First-principles data

We ran DFT-LDA on MgCdSi2As2P2 (C2) (1 + 1 superlattice) and found that its hole effective mass (harmonic mean over directions) is 0.268 m_e.
We ran DFT (PBEsol) on HfNbSi8TiV (No. 38) (2 + 2 superlattice) and found that its mass per unit volume is 5.742 g/cc, its average nearest-neighbor distance is 2.489 Å, its length of lattice vector a is 14.32 Å, its lattice constant b is 3.536 Å, its unit cell dimension c is 13.58 Å and its average distance d_avg from Nb to the 10 nearest atoms is 2.685 Å.